Computed values

decomposition of surface-bound IrF₆ to surface-bound IrF₅ and F on Ir(211) with 3.7 coadsorbed Si atoms per nm², cell cross-section 1.09 nm^2 by rev-vdW-DF2 (remark: further bonds break past the saddle) -> dTS(Ir-F), breaking bond 2.44 Å, ν‡ (magnitude of the imaginary frequency, fixed slab) 48 1/cm, net atomic Bader charges summed over the adsorbate in the transition state -2.12 e, zero-point energy contribution to the forward activation barrier -0.01 eV